beta-Ga2O3, complex of a Hf-for-Ga substitution and a Ca-for-Ga substitution, charge +1, spin 1/2, on the Ga site with 6 O at a mean 2.00 Å and the Ga site with 6 O at a mean 2.00 Å, about C1 symmetry, nucleus: O with 3 Ga at 1.84 to 1.97 Å, 2.77 Å from the atom with the most spin by hybrid DFT (HSE06) → Np↑ − Np↓ in the atom's PAW sphere 0.060 electrons
alpha-Al2O3, complex of a Ga-for-Al substitution and a Cl-for-O substitution, charge +2, spin 1/2, about C1 symmetry, nucleus: O with 3 Al at 1.86 to 2.01 Å, with the most spin by hybrid DFT (HSE06) → Np↑ − Np↓ in the atom's PAW sphere 0.507 electrons
ordered Hf0.5Zr0.5O2 (Pc, #7), complex of a vacant O site and a Sc-for-Hf substitution, polar orthorhombic phase, Hf and Zr in alternate (001) planes, charge 0, spin 1/2, on the O site with 2 Hf and 1 Zr at a mean 2.11 Å, about C1 symmetry, nucleus: O with 2 Hf at 2.02 to 2.20 Å and 1 Zr at 2.15 Å, 4.06 Å from the atom with the most spin by hybrid DFT (HSE06) → Np↑ − Np↓ in the atom's PAW sphere 0.008 electrons
baddeleyite-type HfO2, complex of a Zr-for-Hf substitution and a Lu-for-Hf substitution, charge +1, spin 1, about C1 symmetry, nucleus: O with 2 Hf at 2.04 to 2.09 Å and 1 Lu at 2.13 Å, 2.84 Å from the atom with the most spin by hybrid DFT (HSE06) → Np↑ − Np↓ in the atom's PAW sphere 0.046 electrons